Simulation summary

1. Fm-3m Cu(100) grown on I-42m Ag₂BaGeS₄(001): r2SCAN+rVV10 minimum distance across the interface d_min 2.27 angstrom, interface dipole potential 0.612 eV
2. ZnSe/Zn₀.₅Mg₀.₅Se, pseudomorphic on Zn₀.₇₅Mg₀.₂₅Se(001): HSE06 + SOC conduction band lineup (Zn₀.₅Mg₀.₅Se measured from ZnSe) 0.205 eV, valence band lineup (ZnSe measured from Zn₀.₅Mg₀.₅Se) 0.427 eV, calculated band gap of ZnSe 2.24 eV, calculated band gap of Zn₀.₅Mg₀.₅Se 2.87 eV
3. Fm-3m Pb(110) grown on Ia-3 La₂O₃(110): r2SCAN+rVV10 (remark: this method failed a lab check: work of separation) work per unit area to separate the interface into two free surfaces 0.628 J/m²
4. Fm-3m TaC(100) grown on P6₃/mmc BN(0001): r2SCAN+rVV10 (remark: this method failed a lab check: work of separation) work per unit area to separate the interface into two free surfaces 0.511 J/m²
5. CoSi₂ contact to InGaAs₂(110): r2SCAN meta-GGA interface energy 1.49 J/m²
6. Pt contact to ZnS(001): r2SCAN with HSE06 band edges (remark: this method failed a lab check: a barrier's change between two contacts on one III–V crystal; this method failed a lab check: a barrier's change between two nitrides or other such compounds on Si or Ge) electron injection barrier 1.69 eV, hole injection barrier 1.67 eV [experiment: Pt on ZnS: Schottky barrier for electrons = 1.84 eV (300 K, n-type)]
7. Lu₅Si₃ contact to SiGe(001): r2SCAN meta-GGA interface energy 0.616 J/m²
8. I-43d Sc₄C₃(100) grown on Fm-3m BaSe(100): r2SCAN+rVV10 work per unit area to separate the interface into two free surfaces 0.862 J/m², minimum distance across the interface d_min 2.71 angstrom, interface dipole potential 0.586 eV
9. Fm-3m LaN(100) on P-3m1 La2O3(01-11): r2SCAN+rVV10 work per unit area to separate the interface into two free surfaces 0.929 J/m², minimum distance across the interface d_min 2.42 angstrom, interface dipole potential 0.206 eV
10. Pm-3m CoAl(110) grown on I4/mmm Pt₂Si(112): r2SCAN+rVV10 work per unit area to separate the interface into two free surfaces 4.11 J/m², minimum distance across the interface d_min 2.33 angstrom, CPD -0.285 eV
11. I4/mmm Ba2SnO4(001) on R-3m CuGaO2(01-12): r2SCAN+rVV10 with HSE06 band edges valence band lineup (Ba₂SnO₄ measured from CuGaO₂) -1.54 eV, conduction band lineup (Ba₂SnO₄ measured from CuGaO₂) 0.443 eV
12. SnO/BiOBr van der Waals heterostructure: r2SCAN+rVV10 with HSE06 band edges conduction band lineup (SnO measured from BiOBr) 2.71 eV